crystal & symmetry & case & method & remark & result \\
\hline
a Ge vacancy near the interface of pseudomorphic Si0.75Ge0.25 on Si(001) & - & 4.9 Å into the Si0.75Ge0.25 from interface 1, at a site bonded to 1 Ge + 3 Si & TASK & one site in one model; the same calculation in HSE06 missed its lab check & disproportionation energy U_eff for 2 D^q → D^(q+1) + D^(q−1), q = +1 0.02 eV; disproportionation energy U_eff for 2 D^q → D^(q+1) + D^(q−1), q = 0 0.68 eV; disproportionation energy U_eff for 2 D^q → D^(q+1) + D^(q−1), q = -1 0.17 eV \\
gaseous Si(OH)2(OEt)⁺ & - & singlet, cation of: ethoxodihydroxosilicon & ωB97X-D3(BJ) & - & zero-point energy correction 2.753 eV \\
H2O2-induced Ge–Ge bond oxidation in a GeH(GeH3)F-GeH3 cluster modeling elemental Ge under aqueous conditions & - & with 3 extra water molecules treated explicitly, 1 mol L⁻¹ etchant, oxidation via a multistep mechanism & PBE0-D3(BJ)/SMD//B3LYP-D4 & this method missed its lab check & Gibbs free energy of the reactant complex relative to the separated reactants at 25 °C 24.6 kJ/mol; free energy of the adduct intermediate relative to the isolated reactants at 25 °C 69.8 kJ/mol; Gibbs energy of the second transition state relative to the separated reactants (2 Ge-O bonds form, Ge-Ge breaks and O-O breaks, 25 °C) 120.4 kJ/mol; relative Gibbs energy of the post-reaction complex (25 °C, separated reactants as zero) -336.3 kJ/mol \\
Si substituting for Al at the Σ5 (310)[001] symmetric tilt grain boundary in θ-CuAl2 & - & most stable site, one solute atom per 0.91 nm² & r2SCAN meta-GGA & - & shortest Si–Cu interatomic distance involving the solute 2.45 angstrom; shortest Si–Al interatomic distance involving the solute 2.54 angstrom; Bader charge of the silicon solute -1.40 e; volume of the Voronoi polyhedron around the Si solute 14.9 Å3 \\
aqueous Ga(OH)F(H2O)-OGa(OH)2(H2O) + H2O2 reaction (Ga–O cleaved, etchant O–O bond preserved, Ga2O3 cluster model) & - & 3 additional explicit water molecules, 1 M etchant, pathway in which the metal first binds the incoming group & LC-ωPBE-D3(BJ)/SMD//B3LYP-D4 & this method missed its lab check; the change with temperature is unreliable; the metal has fewer neighbors than in many solids, so may react far more easily than its film; the metal may hold too few waters; ωB97M-V's barriers on metals are below measured ones; forms with a further bridge, which can be much lower, were left out & common logarithm of the transition-state theory (TST) rate per bond per second in 1 molar etchant at 80 °C 3.8 \\
elementary step CH3OH* → CH3O* + H* on the Al-terminated (110) surface of γ-TiAl & - & - & harmonic transition-state theory on optB88-vdW//rev-vdW-DF2 & the same calculation in rev-vdW-DF2 missed its lab check on barriers & log10 of the forward rate constant in s⁻¹ at 200 °C 11.0; log10 of the forward rate constant in s⁻¹ at 300 °C 11.3; log10 of the forward rate constant in s⁻¹ at 400 °C 11.6; lg(k_rev/s⁻¹) at 300 °C, site-normalised, unit coverages -0.6; log₁₀ of the surface reaction probability per collision from the gas phase at 300 °C 0.0 \\
ScAl7N8 & No. 8 & Be_Sc defect, ordered alloy, chemical potentials referenced to the elemental phases & rev-vdW-DF2 with HSE06 band edges & not checked against measurements & E_form (E_F at midgap) 1.38 eV; thermodynamically stable charge state at E_F = E_VBM + E_g/2 -1 e \\
amorphous indium zinc oxide with an atomic In:Zn ratio of 1:5 & - & Zn atom (bonded to 4 O at 1.93 to 2.05 Å) (the highest in coupling of 3 such), quenched structure 2, no defects & r2SCAN meta-GGA & such values missed their lab check; a learned potential made the glass; the sign means little, as η is near 1 & zinc-67 quadrupolar coupling C_Q 25.1 MHz; electric field gradient asymmetry parameter 0.91 \\
InAl7N8 & No. 8 & As_N defect, ordered alloy, Wyckoff position 2a, coordinated by 4 Al at an average distance of 1.94 Å & DD-RSH-CAM & - & nearest-neighbour As–N distance, charge state +6 1.82 angstrom; off-center displacement of As (charge state +6) 1.46 angstrom; nearest-neighbour As–N distance, charge state +2 1.99 angstrom; off-center displacement of As (charge state +2) 0.33 angstrom; nearest-neighbour As–Al distance, charge state +1 2.32 angstrom; off-center displacement of As (charge state +1) 0.08 angstrom \\
theta-Al2O3 & - & V_O-V_Al, charge +2, spin 3/2, on the Al site with 4 O at a mean 1.77 Å and the O site with 3 Al at a mean 1.83 Å, about Cs symmetry, nucleus: Al with 4 O at 1.76 to 1.79 Å, 5.98 Å from the atom with the most spin, mean of 2 alike & PBEsol on HSE06 geometries & the ground state is unsure & ²⁷Al nuclear quadrupole coupling constant (NQCC) -6.72 MHz; spin density integrated over the atom's Voronoi cell -0.001 electrons \\
N-covered Ru(0001) at a coverage of 15.9 N atoms/nm², starting from the clean surface & - & simulation cell with a 0.76 nm² cross-section parallel to the surface & r²SCAN+rVV10 & a rebuilt layer, which a real surface needn't reach; from a provisional projection & N-Ru ICOHP (avg.), added N attached to 3 Ru -5.13 eV; mean N-Ru bond order (ICOBI) for added N bonded to 3 Ru 0.77 \\
isolated Zn atom on free-standing monolayer 1H-MoS2 with one Nb-for-Mo substitution & - & - & RPBE on r²SCAN+rVV10 geometries & not checked against measurements & ΔE‡ for passage through the sheet, relative to the landing site 5.54 eV \\
amorphous InGaZnO4 with a low mass density of 5.53 g cm⁻³ & - & Zn atom (bonded to 4 O; 2.47 Å from the defect) at interstitial H (charge -1; as a hydroxyl; nearest metals Ga at 2.4 Å, Zn at 2.5 Å, Ga at 2.7 Å, In at 2.9 Å and Zn at 3.0 Å) & r2SCAN meta-GGA & such values missed their lab check; a learned potential made the glass; metals trap two of the electrons, and in HSE06 such forms are almost never as stable as charge +1; includes a lasting rearrangement of the glass & zinc-67 quadrupolar coupling C_Q 22.7 MHz; electric field gradient asymmetry parameter 0.22 \\
gaseous Zr(OMe)4(OH2)⁻ & - & doublet, in loosely held pieces, anion of: aquatetramethoxozirconium & ωB97X-D3(BJ) & the ion is at best metastable & Hirshfeld partial charge on zirconium 0.55 e; Hirshfeld spin density on Zr 0.86 \\
CO on NiAl(110) with mixed Al/Ni termination & - & 0.94 nm² of surface per periodic cell & RPBE//rev-vdW-DF2 & not checked against measurements; a forced packing, past saturation & average adsorption energy per adsorbate at a coverage of 14.9 nm⁻² (negative if bound) 0.03 eV; average adsorption energy per adsorbate at a coverage of 17.0 nm⁻² (negative if bound) 0.35 eV \\
H–Si(100)(2×1) with one Si–H bond per dimer atom & - & band of the rock of CH3 bonded to C (mixed with the rock of CH2 bonded to two C; rock of CH2 bonded to C and Si; the lower in wavenumber of 2 such; one mode per cell) at the reacting site after the step Si-H* + Si(nPr)(OMe)3 → Si-Si(nPr)(OMe)2* + MeOH, cell covering 1.2 square nanometres & DFT (PBEsol) & not checked against measurements; the product may have lower forms & integrated IR absorption intensity per cell, polarised along the surface normal 8.1 km/mol \\
amorphous indium gallium zinc oxide with an atomic ratio of In:Ga:Zn = 3:1:1 & - & O atom (bonded to 3 In and 1 Zn; 3.10 Å from the defect) at an O vacancy (charge 0; the missing O was bonded to 2 In, 1 Ga and 1 Zn; nearest metals In at 1.4 Å, Ga at 1.7 Å, Zn at 2.5 Å, In at 2.5 Å and In at 3.7 Å) & r2SCAN meta-GGA & not checked against measurements; a learned potential made the glass; with the core hole its sign may differ & initial-state contribution to the O 1s binding energy shift from the average over O atoms in the defect-free film -0.05 eV; initial-state O 1s core-level binding energy shift relative to the same atom in the defect-free structure -0.07 eV \\
amorphous indium gallium zinc oxide with an atomic ratio of In:Ga:Zn = 4:1:1 & - & metal atom (of those within 4 Å) whose 1s level changes most at interstitial H (charge +1) & HSE06 ΔSCF on r²SCAN geometries & not checked against measurements; a learned potential made the glass; some sites aren't minima in HSE06; some sites include a lasting rearrangement of the glass & In 3d XPS BE shift variability between sites where the probed atom is In (1 SD, n = 13) 0.29 eV \\
ZnO & - & P_Zn defect & DD-RSH-CAM & this charge state isn't settled & nearest-neighbour P–O distance, charge state +3 1.55 angstrom; off-center displacement of P (charge state +3) 0.02 angstrom \\
Ta2 cluster adsorbed on the bare TiN(111) surface with Ti termination & - & most stable cluster geometry obtained, surface reaction not included & RPBE & the same calculation in r2SCAN+rVV10 missed its lab check; the program warned about an electronic state; the slab's magnetism may be an artefact & energy per atom to break the cluster up completely into isolated adatoms on the surface 0.65 eV; energy to remove one atom from the cluster as an isolated adatom 1.29 eV \\
clean Mo(110) & - & reaction Mo(C6H6)2 → C12H11Mo* + H* (by C-H scission) at a full inhibitor layer of acetic acid (bound by AcOH → C2H3O* + O* + ½ H2; 3.9 per nm²), 1.54 nm² supercell, gas pressure 10 Pa & transition-state theory on rev-vdW-DF2//r²SCAN+rVV10 & not checked against measurements; the top may be a constrained point on the way into the layer; with estimated vibrations & k_B T² d ln k/dT for the reaction from the adsorbed state at 250 °C 2.30 eV; log10 of the forward rate constant from the adsorbed state (s⁻¹) at 250 °C -10.4; log10(k_rev/s⁻¹) at 250 °C 8.0 \\
amorphous Si2N2O (1.7 NH2/nm², 3.4 OH/nm², 3.4 NH/nm²) & - & reaction O-H* + Hf(NMe2)4 → O-Hf(NMe2)3* + HNMe2 (with further changes of bonds; Hf(NMe2)4 = tetrakis(dimethylamido)hafnium), 1.18 nm² supercell, gas pressure 10 Pa & transition-state theory on rev-vdW-DF2//r²SCAN+rVV10 & this method missed its lab check on sticking probabilities; crowded by its periodic images; its edge-sharing tetrahedra may be unusually reactive; one patch of a glass that a learned potential made; the adsorbed molecule has a nearly broken bond; the slab has a lower form; with estimated vibrations & k_B T² d ln k/dT for the reaction from the adsorbed state at 250 °C 0.08 eV; log10 of the forward rate constant from the adsorbed state (s⁻¹) at 250 °C 10.6 \\
an O vacancy near the interface of SiO2 on Si(001) under 1.5% biaxial tension & - & 2.7 Å into the amorphous SiO2 from interface 1, at a site bonded to 2 Si & HSE06 hybrid DFT & one site in one model; one charge is only metastable; this method missed its lab check; includes rebonding & ΔQ (+1/0) 13.0 amu^½ Å \\
Ti2N & No. 136 & interstitial H diffusion & PBEsol on rescaled r²SCAN geometries & not checked against measurements & migration barrier for 3D diffusion without ZPE correction 0.97 eV; 3D diffusion barrier with r2SCAN zero-point correction 0.99 eV \\